{"compound": "two H sitting in one O vacancy of amorphous In-Ga-Zn oxide having In:Ga:Zn = 2:1:2", "system": "mean of the values at the individual sites", "method": "DD-PBE0 + transition-state theory with r2SCAN prefactors", "remark": "a learned potential made the glass; not checked against measurements; a larger cell would probably lower r2SCAN's barrier at some sites", "log10 of the lowest-barrier hop rate per second, two H on metals → one H on metal + hydroxyl, charge 0, 100 °C": -2.7, "log10 of the lowest-barrier hop rate per second, two H on metals → one H on metal + hydroxyl, charge 0, 250 °C": 1.8, "log10 of the lowest-barrier hop rate per second, two H on metals → one H on metal + hydroxyl, charge 0, 400 °C": 4.4}